{"compound": "ordered MnS0.5Se0.5", "space_group": "C2/m", "system": "uniaxially strained by -0.8% along [001]", "method": "PBEsol", "largest local spin magnetic moment μ_spin [μB]": 4.038, "ΔE vs. the undeformed cell [meV per atom]": 0.378, "uniaxial tensile stress (negative in compression) [GPa]": -0.809}
{"compound": "rhombohedral LaFeO3", "system": "↑↓↑↓ spin stacking of (0001) planes", "method": "optB86b-vdW", "largest local spin magnetic moment μ_spin [μB]": 3.661, "energy difference E − E(FM start) [meV per Fe atom]": 65.88, "expt.": "LaFeO3 (orthorhombic perovskite, Pnma): ordered moment 4.4 μB (for Fe, neutron diffraction)"}
{"compound": "MgCoV2O7", "space_group": "C2", "method": "r2SCAN", "largest local spin magnetic moment μ_spin [μB]": 2.630}
{"compound": "Ba2CoIn2O6", "space_group": "Cm", "method": "PBE+U", "largest local spin magnetic moment μ_spin [μB]": 2.550}